Relaxed structures from a DFT study of the reaction CH2* → CH* + H* (decomposition of an adsorbed fragment; the group's H moves to a surface Ge atom that is three or more bonds from its site) bridging neighbouring atoms of two dimers in one row (Ge and Ge) on otherwise clean Si(001)-2×1, with its top layer of Ge

They can include metastable forms, forms that only their symmetry keeps from distorting, and reference structures, such as a clean host or a free molecule. Many lattices were held, and may come from another functional. Learned potentials proposed many of the starting structures, and made any amorphous part.

A slab (1 C, 16 Ge, 34 H and 96 Si atoms), relaxed in r2SCAN+rVV10 with the first 64 atoms held:
147
Lattice="15.3748 0 0 0 15.3748 0 0 0 22.5" pbc="T T F"
H 1.922 0.789 6
H 5.766 0.789 6
H 9.609 0.789 6
H 13.453 0.789 6
H 1.922 3.055 6
H 5.766 3.055 6
H 9.609 3.055 6
H 13.453 3.055 6
H 1.922 4.633 6
H 5.766 4.633 6
H 9.609 4.633 6
H 13.453 4.633 6
H 1.922 6.899 6
H 5.766 6.899 6
H 9.609 6.899 6
H 13.453 6.899 6
H 1.922 8.476 6
H 5.766 8.476 6
H 9.609 8.476 6
H 13.453 8.476 6
H 1.922 10.742 6
H 5.766 10.742 6
H 9.609 10.742 6
H 13.453 10.742 6
H 1.922 12.32 6
H 5.766 12.32 6
H 9.609 12.32 6
H 13.453 12.32 6
H 1.922 14.586 6
H 5.766 14.586 6
H 9.609 14.586 6
H 13.453 14.586 6
Si 1.922 1.922 6.968
Si 5.766 1.922 6.968
Si 9.609 1.922 6.968
Si 13.453 1.922 6.968
Si 1.922 5.766 6.968
Si 5.766 5.766 6.968
Si 9.609 5.766 6.968
Si 13.453 5.766 6.968
Si 1.922 9.609 6.968
Si 5.766 9.609 6.968
Si 9.609 9.609 6.968
Si 13.453 9.609 6.968
Si 1.922 13.453 6.968
Si 5.766 13.453 6.968
Si 9.609 13.453 6.968
Si 13.453 13.453 6.968
Si 0 1.922 8.327
Si 3.844 1.922 8.327
Si 7.687 1.922 8.327
Si 11.531 1.922 8.327
Si 0 5.766 8.327
Si 3.844 5.766 8.327
Si 7.687 5.766 8.327
Si 11.531 5.766 8.327
Si 0 9.609 8.327
Si 3.844 9.609 8.327
Si 7.687 9.609 8.327
Si 11.531 9.609 8.327
Si 0 13.453 8.327
Si 3.844 13.453 8.327
Si 7.687 13.453 8.327
Si 11.531 13.453 8.327
Si 3.884 0.007 9.676
Si 7.67 0.004 9.676
Si 11.579 0 9.682
Si 3.87 3.848 9.688
Si 7.648 3.843 9.683
Si 11.56 3.834 9.673
Si 15.34 3.841 9.675
Si 3.894 7.69 9.681
Si 7.676 7.687 9.678
Si 11.579 7.689 9.684
Si 15.356 7.689 9.684
Si 3.842 11.537 9.677
Si 7.655 11.529 9.687
Si 11.53 11.519 9.697
Si 15.31 11.529 9.685
Si 15.352 15.372 9.685
Si 9.607 3.806 10.947
Si 1.938 0.004 10.958
Si 1.911 3.85 10.961
Si 1.944 7.691 10.957
Si 9.627 7.656 10.959
Si 1.887 11.537 10.961
Si 9.58 11.452 11.011
Si 9.621 15.358 10.954
Si 5.782 0.044 11.099
Si 13.448 3.828 11.098
Si 5.76 3.878 11.126
Si 5.793 7.71 11.109
Si 13.474 7.692 11.123
Si 13.419 11.515 11.128
Si 5.74 11.562 11.083
Si 13.469 15.355 11.126
Si 1.932 1.926 12.289
Si 9.632 1.898 12.314
Si 9.648 5.721 12.25
Si 1.941 5.773 12.298
Si 1.907 9.612 12.289
Si 9.684 13.424 12.268
Si 1.914 13.461 12.297
Si 9.618 9.505 12.377
Si 13.468 1.914 12.501
Si 5.778 1.956 12.518
Si 13.483 5.745 12.477
Si 5.794 5.81 12.53
Si 13.405 9.599 12.544
Si 5.732 9.661 12.473
Si 13.425 13.433 12.528
Si 5.726 13.492 12.468
Si 7.847 5.7 13.729
Si 11.498 5.855 13.732
Si 7.747 13.647 13.685
Si 3.776 1.816 13.78
Si 11.493 1.77 13.804
Si 0.086 2.044 13.777
Si 7.768 2.17 13.811
Si 0.086 5.63 13.778
Si 3.791 5.921 13.795
Si 3.757 9.506 13.773
Si 0.055 9.732 13.777
Si 7.691 9.828 13.781
Si 0.06 13.318 13.786
Si 11.436 13.439 13.827
Si 3.763 13.61 13.791
Si 11.415 9.561 13.865
Ge 8.753 0.194 14.603
Ge 10.628 3.824 14.589
Ge 2.919 3.869 14.594
Ge 0.925 7.687 14.594
Ge 2.902 11.554 14.593
Ge 8.835 11.777 14.579
Ge 0.933 15.365 14.595
Ge 8.83 7.492 14.94
Ge 3.321 0.026 15.402
Ge 0.535 3.841 15.392
Ge 8.244 3.939 15.413
Ge 11.241 7.624 15.396
Ge 3.315 7.713 15.395
C 7.574 8.876 15.445
Ge 0.523 11.524 15.391
Ge 11.156 11.522 15.365
Ge 11.104 15.316 15.387
H 6.56 8.497 15.596
H 7.902 9.485 16.288

A slab (1 C, 16 Ge, 34 H and 96 Si atoms), relaxed in r2SCAN+rVV10 with the first 64 atoms held:
147
Lattice="15.3748 0 0 0 15.3748 0 0 0 22.5" pbc="T T F"
H 1.922 0.789 6
H 5.766 0.789 6
H 9.609 0.789 6
H 13.453 0.789 6
H 1.922 3.055 6
H 5.766 3.055 6
H 9.609 3.055 6
H 13.453 3.055 6
H 1.922 4.633 6
H 5.766 4.633 6
H 9.609 4.633 6
H 13.453 4.633 6
H 1.922 6.899 6
H 5.766 6.899 6
H 9.609 6.899 6
H 13.453 6.899 6
H 1.922 8.476 6
H 5.766 8.476 6
H 9.609 8.476 6
H 13.453 8.476 6
H 1.922 10.742 6
H 5.766 10.742 6
H 9.609 10.742 6
H 13.453 10.742 6
H 1.922 12.32 6
H 5.766 12.32 6
H 9.609 12.32 6
H 13.453 12.32 6
H 1.922 14.586 6
H 5.766 14.586 6
H 9.609 14.586 6
H 13.453 14.586 6
Si 1.922 1.922 6.968
Si 5.766 1.922 6.968
Si 9.609 1.922 6.968
Si 13.453 1.922 6.968
Si 1.922 5.766 6.968
Si 5.766 5.766 6.968
Si 9.609 5.766 6.968
Si 13.453 5.766 6.968
Si 1.922 9.609 6.968
Si 5.766 9.609 6.968
Si 9.609 9.609 6.968
Si 13.453 9.609 6.968
Si 1.922 13.453 6.968
Si 5.766 13.453 6.968
Si 9.609 13.453 6.968
Si 13.453 13.453 6.968
Si 0 1.922 8.327
Si 3.844 1.922 8.327
Si 7.687 1.922 8.327
Si 11.531 1.922 8.327
Si 0 5.766 8.327
Si 3.844 5.766 8.327
Si 7.687 5.766 8.327
Si 11.531 5.766 8.327
Si 0 9.609 8.327
Si 3.844 9.609 8.327
Si 7.687 9.609 8.327
Si 11.531 9.609 8.327
Si 0 13.453 8.327
Si 3.844 13.453 8.327
Si 7.687 13.453 8.327
Si 11.531 13.453 8.327
Si 7.649 0 9.684
Si 11.559 0.009 9.671
Si 15.34 0.002 9.675
Si 3.887 3.837 9.677
Si 7.671 3.839 9.677
Si 11.579 3.843 9.682
Si 15.353 3.847 9.684
Si 3.841 7.681 9.677
Si 7.654 7.689 9.687
Si 11.529 7.699 9.695
Si 15.309 7.689 9.685
Si 3.892 11.528 9.681
Si 7.673 11.531 9.677
Si 11.577 11.528 9.683
Si 15.355 11.529 9.684
Si 3.872 15.37 9.687
Si 9.609 0.036 10.948
Si 1.94 3.842 10.957
Si 9.623 3.858 10.956
Si 1.885 7.681 10.962
Si 9.579 7.764 11.01
Si 1.942 11.529 10.956
Si 9.623 11.558 10.956
Si 1.911 15.37 10.959
Si 13.446 0.015 11.096
Si 5.784 3.8 11.102
Si 13.47 3.863 11.124
Si 5.739 7.653 11.084
Si 13.416 7.703 11.128
Si 5.791 11.506 11.111
Si 13.471 11.525 11.121
Si 5.761 15.338 11.128
Si 9.65 13.492 12.245
Si 1.929 1.919 12.286
Si 9.632 1.943 12.317
Si 1.912 5.759 12.3
Si 9.685 5.792 12.268
Si 1.903 9.608 12.287
Si 1.943 13.448 12.296
Si 9.614 9.71 12.376
Si 5.779 1.885 12.521
Si 13.465 1.93 12.498
Si 5.727 5.725 12.473
Si 13.421 5.783 12.526
Si 5.725 9.554 12.474
Si 13.399 9.619 12.542
Si 5.794 13.406 12.532
Si 13.48 13.471 12.472
Si 7.75 5.569 13.687
Si 11.499 13.353 13.73
Si 7.851 13.515 13.725
Si 7.769 1.666 13.814
Si 0.082 1.801 13.772
Si 3.773 2.026 13.777
Si 11.495 2.073 13.804
Si 3.761 5.609 13.794
Si 11.435 5.777 13.829
Si 0.054 5.901 13.784
Si 7.685 9.391 13.781
Si 0.049 9.489 13.773
Si 3.749 9.711 13.774
Si 3.788 13.295 13.798
Si 0.083 13.588 13.772
Si 11.41 9.658 13.866
Ge 10.638 0.015 14.582
Ge 8.754 3.643 14.603
Ge 0.926 3.854 14.594
Ge 8.831 7.444 14.581
Ge 2.893 7.663 14.593
Ge 0.92 11.532 14.591
Ge 2.912 15.349 14.591
Ge 8.833 11.725 14.938
Ge 0.528 0.003 15.386
Ge 3.314 3.814 15.399
Ge 11.103 3.898 15.388
Ge 0.511 7.696 15.387
Ge 11.153 7.695 15.366
C 7.567 10.349 15.441
Ge 3.308 11.503 15.4
Ge 11.243 11.591 15.407
Ge 8.259 15.27 15.415
H 6.556 10.739 15.584
H 7.884 9.74 16.288

A slab (1 C, 16 Ge, 34 H and 96 Si atoms), relaxed in r2SCAN+rVV10 with the first 64 atoms held:
147
Lattice="15.3748 0 0 0 15.3748 0 0 0 22.5" pbc="T T F"
H 1.922 0.789 6
H 5.766 0.789 6
H 9.609 0.789 6
H 13.453 0.789 6
H 1.922 3.055 6
H 5.766 3.055 6
H 9.609 3.055 6
H 13.453 3.055 6
H 1.922 4.633 6
H 5.766 4.633 6
H 9.609 4.633 6
H 13.453 4.633 6
H 1.922 6.899 6
H 5.766 6.899 6
H 9.609 6.899 6
H 13.453 6.899 6
H 1.922 8.476 6
H 5.766 8.476 6
H 9.609 8.476 6
H 13.453 8.476 6
H 1.922 10.742 6
H 5.766 10.742 6
H 9.609 10.742 6
H 13.453 10.742 6
H 1.922 12.32 6
H 5.766 12.32 6
H 9.609 12.32 6
H 13.453 12.32 6
H 1.922 14.586 6
H 5.766 14.586 6
H 9.609 14.586 6
H 13.453 14.586 6
Si 1.922 1.922 6.968
Si 5.766 1.922 6.968
Si 9.609 1.922 6.968
Si 13.453 1.922 6.968
Si 1.922 5.766 6.968
Si 5.766 5.766 6.968
Si 9.609 5.766 6.968
Si 13.453 5.766 6.968
Si 1.922 9.609 6.968
Si 5.766 9.609 6.968
Si 9.609 9.609 6.968
Si 13.453 9.609 6.968
Si 1.922 13.453 6.968
Si 5.766 13.453 6.968
Si 9.609 13.453 6.968
Si 13.453 13.453 6.968
Si 0 1.922 8.327
Si 3.844 1.922 8.327
Si 7.687 1.922 8.327
Si 11.531 1.922 8.327
Si 0 5.766 8.327
Si 3.844 5.766 8.327
Si 7.687 5.766 8.327
Si 11.531 5.766 8.327
Si 0 9.609 8.327
Si 3.844 9.609 8.327
Si 7.687 9.609 8.327
Si 11.531 9.609 8.327
Si 0 13.453 8.327
Si 3.844 13.453 8.327
Si 7.687 13.453 8.327
Si 11.531 13.453 8.327
Si 7.662 0 9.684
Si 11.552 0.009 9.67
Si 15.341 0.002 9.677
Si 3.89 3.839 9.68
Si 7.675 3.84 9.678
Si 11.575 3.843 9.682
Si 15.351 3.846 9.688
Si 3.847 7.684 9.683
Si 7.667 7.688 9.685
Si 11.523 7.693 9.688
Si 15.304 7.689 9.687
Si 3.883 11.531 9.675
Si 7.675 11.532 9.673
Si 11.568 11.527 9.682
Si 15.342 11.53 9.681
Si 3.884 15.367 9.692
Si 1.931 11.528 10.948
Si 9.612 0.014 10.965
Si 1.943 3.842 10.959
Si 9.624 3.854 10.962
Si 1.881 7.68 10.963
Si 9.589 7.753 11.015
Si 9.619 11.529 10.959
Si 1.916 15.373 10.96
Si 13.442 0.027 11.089
Si 5.788 3.811 11.105
Si 13.465 3.865 11.125
Si 5.752 7.654 11.079
Si 13.407 7.698 11.12
Si 5.777 11.515 11.092
Si 13.462 11.529 11.119
Si 5.779 15.344 11.13
Si 1.93 1.918 12.293
Si 9.63 1.934 12.313
Si 1.911 5.761 12.306
Si 9.676 5.784 12.278
Si 1.88 9.616 12.289
Si 1.947 13.439 12.29
Si 9.658 13.458 12.252
Si 5.75 9.573 12.444
Si 9.583 9.679 12.382
Si 5.795 1.895 12.52
Si 13.449 1.935 12.502
Si 5.755 5.736 12.483
Si 13.403 5.783 12.525
Si 13.348 9.617 12.527
Si 5.867 13.404 12.521
Si 13.453 13.487 12.46
Si 7.763 5.644 13.73
Si 15.371 9.453 13.75
Si 3.772 9.596 13.72
Si 3.839 13.406 13.743
Si 0.061 13.62 13.742
Si 7.779 1.69 13.816
Si 0.074 1.81 13.769
Si 3.789 2.043 13.775
Si 11.479 2.078 13.814
Si 3.775 5.597 13.786
Si 11.427 5.8 13.835
Si 0.04 5.89 13.777
Si 7.648 9.523 13.827
Si 7.899 13.434 13.762
Si 11.495 13.352 13.753
Si 11.388 9.699 13.875
Ge 2.895 0.025 14.612
Ge 10.615 0.016 14.583
Ge 8.74 3.686 14.618
Ge 0.928 3.856 14.597
Ge 2.86 7.606 14.623
Ge 8.799 7.595 14.577
Ge 0.704 11.529 14.599
Ge 3.164 11.502 15.006
Ge 8.852 11.661 15.116
Ge 0.506 0.01 15.386
Ge 3.319 3.819 15.399
Ge 11.097 3.912 15.388
Ge 0.47 7.684 15.39
Ge 11.129 7.723 15.351
Ge 8.238 15.259 15.387
C 7.656 10.285 15.491
Ge 11.338 11.621 15.458
H 7.845 9.634 16.35
H 3.556 11.488 16.486

A slab (1 C, 16 Ge, 37 H and 96 Si atoms, net moment 1 μB), relaxed in r2SCAN+rVV10 with the first 64 atoms held:
150
Lattice="15.3748 0 0 0 15.3748 0 0 0 22.5" pbc="T T F"
H 1.922 0.789 6
H 5.766 0.789 6
H 9.609 0.789 6
H 13.453 0.789 6
H 1.922 3.055 6
H 5.766 3.055 6
H 9.609 3.055 6
H 13.453 3.055 6
H 1.922 4.633 6
H 5.766 4.633 6
H 9.609 4.633 6
H 13.453 4.633 6
H 1.922 6.899 6
H 5.766 6.899 6
H 9.609 6.899 6
H 13.453 6.899 6
H 1.922 8.476 6
H 5.766 8.476 6
H 9.609 8.476 6
H 13.453 8.476 6
H 1.922 10.742 6
H 5.766 10.742 6
H 9.609 10.742 6
H 13.453 10.742 6
H 1.922 12.32 6
H 5.766 12.32 6
H 9.609 12.32 6
H 13.453 12.32 6
H 1.922 14.586 6
H 5.766 14.586 6
H 9.609 14.586 6
H 13.453 14.586 6
Si 1.922 1.922 6.968
Si 5.766 1.922 6.968
Si 9.609 1.922 6.968
Si 13.453 1.922 6.968
Si 1.922 5.766 6.968
Si 5.766 5.766 6.968
Si 9.609 5.766 6.968
Si 13.453 5.766 6.968
Si 1.922 9.609 6.968
Si 5.766 9.609 6.968
Si 9.609 9.609 6.968
Si 13.453 9.609 6.968
Si 1.922 13.453 6.968
Si 5.766 13.453 6.968
Si 9.609 13.453 6.968
Si 13.453 13.453 6.968
Si 0 1.922 8.327
Si 3.844 1.922 8.327
Si 7.687 1.922 8.327
Si 11.531 1.922 8.327
Si 0 5.766 8.327
Si 3.844 5.766 8.327
Si 7.687 5.766 8.327
Si 11.531 5.766 8.327
Si 0 9.609 8.327
Si 3.844 9.609 8.327
Si 7.687 9.609 8.327
Si 11.531 9.609 8.327
Si 0 13.453 8.327
Si 3.844 13.453 8.327
Si 7.687 13.453 8.327
Si 11.531 13.453 8.327
Si 3.868 0.002 9.675
Si 7.653 0.002 9.677
Si 11.575 0.007 9.662
Si 15.347 0.004 9.672
Si 3.893 3.84 9.682
Si 7.683 3.84 9.688
Si 11.581 3.841 9.683
Si 15.359 3.845 9.687
Si 3.843 7.68 9.676
Si 7.653 7.69 9.689
Si 11.516 7.702 9.709
Si 15.312 7.685 9.68
Si 3.88 11.528 9.679
Si 7.671 11.528 9.682
Si 11.565 11.524 9.691
Si 15.343 11.529 9.678
Si 9.624 0.042 10.925
Si 1.926 11.525 10.949
Si 1.947 3.844 10.964
Si 9.639 3.872 10.974
Si 1.889 7.679 10.957
Si 9.558 7.751 11.038
Si 9.613 11.518 10.981
Si 1.919 15.373 10.957
Si 13.457 0.016 11.094
Si 5.79 3.824 11.112
Si 13.474 3.861 11.121
Si 5.737 7.653 11.084
Si 13.423 7.686 11.121
Si 5.779 11.508 11.104
Si 13.461 11.517 11.124
Si 5.754 15.372 11.104
Si 9.64 13.492 12.208
Si 1.928 1.918 12.293
Si 9.624 1.932 12.306
Si 1.91 5.763 12.306
Si 9.667 5.79 12.307
Si 1.857 9.601 12.269
Si 1.899 13.449 12.269
Si 9.565 9.68 12.439
Si 5.776 1.904 12.52
Si 13.466 1.928 12.497
Si 5.747 5.744 12.5
Si 13.413 5.772 12.531
Si 5.737 9.559 12.47
Si 13.434 9.598 12.532
Si 5.773 13.437 12.481
Si 13.516 13.473 12.47
Si 7.768 5.696 13.727
Si 3.727 9.613 13.716
Si 3.765 13.406 13.735
Si 11.501 13.478 13.68
Si 7.818 13.625 13.659
Si 7.775 1.739 13.797
Si 0.079 1.802 13.779
Si 3.776 2.048 13.789
Si 11.492 2.106 13.797
Si 3.764 5.613 13.8
Si 11.435 5.817 13.832
Si 0.047 5.895 13.786
Si 0.072 9.519 13.786
Si 11.443 9.48 13.824
Si 0.114 13.542 13.781
Si 7.626 9.381 13.886
Ge 2.846 0.037 14.606
Ge 10.586 0.089 14.606
Ge 8.71 3.74 14.622
Ge 0.925 3.854 14.595
Ge 2.82 7.617 14.625
Ge 8.584 11.788 14.876
Ge 8.638 7.502 14.997
Ge 0.586 11.528 14.976
Ge 3.076 11.511 15.018
Ge 11.032 11.541 14.993
Ge 3.313 3.829 15.405
Ge 11.081 3.924 15.366
Ge 0.444 7.697 15.392
Ge 11.168 7.655 15.432
Ge 8.202 15.327 15.418
Ge 0.474 15.366 15.383
C 7.337 10.466 15.464
H 6.32 10.861 15.506
H 7.606 9.908 16.36
H 0.097 11.541 16.436
H 3.694 11.504 16.427
H 11.469 11.662 16.463

A slab (1 C, 16 Ge, 34 H and 96 Si atoms), relaxed in r2SCAN+rVV10 with the first 64 atoms held:
147
Lattice="15.3748 0 0 0 15.3748 0 0 0 22.5" pbc="T T F"
H 1.922 0.789 6
H 5.766 0.789 6
H 9.609 0.789 6
H 13.453 0.789 6
H 1.922 3.055 6
H 5.766 3.055 6
H 9.609 3.055 6
H 13.453 3.055 6
H 1.922 4.633 6
H 5.766 4.633 6
H 9.609 4.633 6
H 13.453 4.633 6
H 1.922 6.899 6
H 5.766 6.899 6
H 9.609 6.899 6
H 13.453 6.899 6
H 1.922 8.476 6
H 5.766 8.476 6
H 9.609 8.476 6
H 13.453 8.476 6
H 1.922 10.742 6
H 5.766 10.742 6
H 9.609 10.742 6
H 13.453 10.742 6
H 1.922 12.32 6
H 5.766 12.32 6
H 9.609 12.32 6
H 13.453 12.32 6
H 1.922 14.586 6
H 5.766 14.586 6
H 9.609 14.586 6
H 13.453 14.586 6
Si 1.922 1.922 6.968
Si 5.766 1.922 6.968
Si 9.609 1.922 6.968
Si 13.453 1.922 6.968
Si 1.922 5.766 6.968
Si 5.766 5.766 6.968
Si 9.609 5.766 6.968
Si 13.453 5.766 6.968
Si 1.922 9.609 6.968
Si 5.766 9.609 6.968
Si 9.609 9.609 6.968
Si 13.453 9.609 6.968
Si 1.922 13.453 6.968
Si 5.766 13.453 6.968
Si 9.609 13.453 6.968
Si 13.453 13.453 6.968
Si 0 1.922 8.327
Si 3.844 1.922 8.327
Si 7.687 1.922 8.327
Si 11.531 1.922 8.327
Si 0 5.766 8.327
Si 3.844 5.766 8.327
Si 7.687 5.766 8.327
Si 11.531 5.766 8.327
Si 0 9.609 8.327
Si 3.844 9.609 8.327
Si 7.687 9.609 8.327
Si 11.531 9.609 8.327
Si 0 13.453 8.327
Si 3.844 13.453 8.327
Si 7.687 13.453 8.327
Si 11.531 13.453 8.327
Si 7.656 0.001 9.683
Si 11.565 0.007 9.673
Si 15.35 0.004 9.676
Si 3.887 3.838 9.68
Si 7.67 3.84 9.681
Si 11.575 3.844 9.684
Si 15.354 3.847 9.685
Si 3.834 7.676 9.669
Si 7.657 7.687 9.681
Si 11.533 7.695 9.692
Si 15.311 7.688 9.687
Si 3.884 11.531 9.685
Si 7.672 11.532 9.68
Si 11.58 11.532 9.684
Si 15.349 11.529 9.682
Si 3.88 15.371 9.687
Si 9.613 0.027 10.95
Si 1.941 3.839 10.961
Si 9.621 3.859 10.964
Si 1.888 7.681 10.964
Si 9.583 7.751 11.001
Si 1.931 11.525 10.958
Si 9.624 11.559 10.956
Si 1.924 15.367 10.962
Si 13.455 0.018 11.095
Si 5.783 3.803 11.109
Si 13.468 3.865 11.123
Si 5.733 7.634 11.06
Si 13.418 7.704 11.129
Si 5.786 11.51 11.112
Si 13.47 11.528 11.128
Si 5.772 15.342 11.128
Si 1.929 1.916 12.29
Si 9.628 1.937 12.312
Si 1.906 5.757 12.301
Si 9.67 5.792 12.282
Si 1.861 9.606 12.285
Si 9.619 9.696 12.349
Si 1.919 13.444 12.287
Si 9.657 13.486 12.262
Si 5.715 9.534 12.434
Si 5.776 1.888 12.527
Si 13.466 1.933 12.497
Si 5.727 5.731 12.481
Si 13.416 5.783 12.526
Si 13.405 9.617 12.547
Si 5.83 13.413 12.54
Si 13.504 13.482 12.476
Si 7.742 5.622 13.718
Si 7.686 9.425 13.712
Si 3.738 9.609 13.727
Si 11.519 13.375 13.727
Si 7.772 1.701 13.812
Si 0.081 1.801 13.776
Si 3.772 2.04 13.789
Si 11.489 2.078 13.799
Si 3.756 5.602 13.798
Si 11.43 5.791 13.831
Si 0.047 5.889 13.786
Si 0.051 9.515 13.782
Si 3.794 13.399 13.751
Si 0.106 13.55 13.774
Si 7.875 13.576 13.772
Si 11.405 9.649 13.857
Ge 2.851 0.024 14.608
Ge 10.638 0.024 14.592
Ge 8.749 3.684 14.608
Ge 0.927 3.85 14.595
Ge 8.829 7.51 14.604
Ge 2.821 7.613 14.613
Ge 0.589 11.528 14.956
Ge 3.087 11.508 15.028
Ge 8.902 11.772 15.009
C 7.626 10.421 15.245
Ge 3.316 3.82 15.409
Ge 11.101 3.907 15.382
Ge 0.451 7.694 15.383
Ge 11.157 7.705 15.374
Ge 11.318 11.598 15.385
Ge 8.258 15.33 15.448
Ge 0.478 15.367 15.38
H 6.822 10.375 15.975
H 3.698 11.487 16.439

A slab (1 C, 16 Ge, 34 H and 96 Si atoms), relaxed in r2SCAN+rVV10 with the first 64 atoms held:
147
Lattice="15.3748 0 0 0 15.3748 0 0 0 22.5" pbc="T T F"
H 1.922 0.789 6
H 5.766 0.789 6
H 9.609 0.789 6
H 13.453 0.789 6
H 1.922 3.055 6
H 5.766 3.055 6
H 9.609 3.055 6
H 13.453 3.055 6
H 1.922 4.633 6
H 5.766 4.633 6
H 9.609 4.633 6
H 13.453 4.633 6
H 1.922 6.899 6
H 5.766 6.899 6
H 9.609 6.899 6
H 13.453 6.899 6
H 1.922 8.476 6
H 5.766 8.476 6
H 9.609 8.476 6
H 13.453 8.476 6
H 1.922 10.742 6
H 5.766 10.742 6
H 9.609 10.742 6
H 13.453 10.742 6
H 1.922 12.32 6
H 5.766 12.32 6
H 9.609 12.32 6
H 13.453 12.32 6
H 1.922 14.586 6
H 5.766 14.586 6
H 9.609 14.586 6
H 13.453 14.586 6
Si 1.922 1.922 6.968
Si 5.766 1.922 6.968
Si 9.609 1.922 6.968
Si 13.453 1.922 6.968
Si 1.922 5.766 6.968
Si 5.766 5.766 6.968
Si 9.609 5.766 6.968
Si 13.453 5.766 6.968
Si 1.922 9.609 6.968
Si 5.766 9.609 6.968
Si 9.609 9.609 6.968
Si 13.453 9.609 6.968
Si 1.922 13.453 6.968
Si 5.766 13.453 6.968
Si 9.609 13.453 6.968
Si 13.453 13.453 6.968
Si 0 1.922 8.327
Si 3.844 1.922 8.327
Si 7.687 1.922 8.327
Si 11.531 1.922 8.327
Si 0 5.766 8.327
Si 3.844 5.766 8.327
Si 7.687 5.766 8.327
Si 11.531 5.766 8.327
Si 0 9.609 8.327
Si 3.844 9.609 8.327
Si 7.687 9.609 8.327
Si 11.531 9.609 8.327
Si 0 13.453 8.327
Si 3.844 13.453 8.327
Si 7.687 13.453 8.327
Si 11.531 13.453 8.327
Si 15.328 0.002 9.681
Si 3.9 3.85 9.692
Si 7.676 3.846 9.687
Si 15.353 3.846 9.686
Si 11.564 3.851 9.696
Si 3.818 7.677 9.654
Si 7.644 7.688 9.673
Si 11.555 7.683 9.669
Si 15.316 7.686 9.681
Si 3.89 11.534 9.677
Si 7.68 11.531 9.674
Si 11.587 11.534 9.677
Si 15.365 11.533 9.677
Si 3.875 15.369 9.698
Si 7.648 15.372 9.693
Si 11.535 15.373 9.692
Si 9.605 7.691 10.94
Si 9.634 11.545 10.949
Si 1.904 -0.001 10.96
Si 1.941 3.845 10.958
Si 9.612 3.869 10.994
Si 5.702 7.644 11.039
Si 1.885 7.683 10.963
Si 1.945 11.533 10.958
Si 9.584 15.363 10.998
Si 13.431 0.016 11.112
Si 5.804 3.847 11.135
Si 13.466 3.858 11.124
Si 13.428 7.689 11.118
Si 5.793 11.537 11.097
Si 13.485 11.542 11.106
Si 5.769 15.352 11.149
Si 1.921 1.923 12.29
Si 9.601 1.933 12.308
Si 1.91 5.762 12.3
Si 9.61 5.811 12.327
Si 1.923 9.611 12.289
Si 9.717 9.621 12.254
Si 9.598 13.429 12.333
Si 1.932 13.451 12.297
Si 5.672 9.553 12.388
Si 5.775 1.92 12.525
Si 13.441 1.935 12.515
Si 5.759 5.798 12.521
Si 13.424 5.775 12.528
Si 13.47 9.623 12.495
Si 13.464 13.468 12.494
Si 5.808 13.413 12.563
Si 7.742 9.325 13.438
Si 0.071 1.805 13.777
Si 7.771 1.851 13.804
Si 3.769 2.047 13.78
Si 11.445 2.078 13.798
Si 3.763 5.636 13.787
Si 11.42 5.726 13.811
Si 0.056 5.903 13.791
Si 7.745 6.083 13.824
Si 0.08 9.491 13.781
Si 3.765 9.725 13.785
Si 11.487 9.707 13.773
Si 3.781 13.315 13.789
Si 11.48 13.345 13.771
Si 0.077 13.589 13.782
Si 7.811 13.437 13.884
Ge 10.599 0.014 14.593
Ge 0.931 3.855 14.596
Ge 8.628 3.961 14.643
Ge 2.893 7.679 14.597
Ge 0.939 11.54 14.598
Ge 2.912 15.369 14.591
Ge 8.812 11.411 14.936
Ge 11.002 7.746 15.014
C 7.805 9.743 15.242
Ge 0.529 0.009 15.39
Ge 3.318 3.839 15.398
Ge 11.011 3.897 15.389
Ge 0.515 7.7 15.401
Ge 3.33 11.527 15.401
Ge 11.233 11.524 15.38
Ge 8.228 15.371 15.403
Ge 8.529 7.837 15.51
H 6.809 9.88 15.673
H 11.673 7.753 16.402
